Simulation summary

DFT-r2SCAN predicts that Ta-substituted beta-Ga$_2$O$_3$ (C2/m, Ga-site fraction 2.5%, dopant concentration 9.5×10²⁰ cm⁻³) (uncharged dopants in a regular array, each next to 6 oxygen atoms, r2SCAN lattice as before doping, mirror-only site symmetry, SOC ignored) (remark: not checked against measurements) has a mean energy of the minority-spin Ta d level in the conduction band (above the valence band edge) of 5.15 eV, a bottom of the minority-spin Ta d level in the conduction band (above the valence band edge) of 4.93 eV, a top of the minority-spin Ta d level in the conduction band (above the valence band edge) of 5.43 eV, a filling of the minority-spin Ta d level in the conduction band of 0.0 % and a share on Ta of the minority-spin Ta d level in the conduction band of 64 %.